## triiron boride (Cmcm)
DFT (r2SCAN) results
magnetisation μ0M: 2.13 T
P(EF): -15 %
experimental value: Fe3B (phase not stated): saturation magnetisation = 1.608 T

## SrCuMnSe3 (P21/m)
DFT (r2SCAN) results
magnetisation μ0M: 0.34 T
P(EF): 84 %

## Y2Ni4IrGa3 (P-4m2)
DFT (r2SCAN) results
magnetisation μ0M: 0.016 T
P(EF): 10 %

## SrZnNiF6 (P-31c)
r2SCAN+U results
magnetisation μ0M: 0.18 T

## Cs2AmBr6 (P-3m1)
r2SCAN+rVV10 results
magnetisation μ0M: 0.18 T

## KLi3Pa2S6 (C2/m)
DFT (r2SCAN) results
magnetisation μ0M: 0.080 T

## CeInGa2I6 (R3)
r2SCAN+U results
magnetisation μ0M: 0.026 T

## Zr3Co8Au (P3m1)
DFT (r2SCAN) results
magnetisation μ0M: 0.73 T
P(EF): -43 %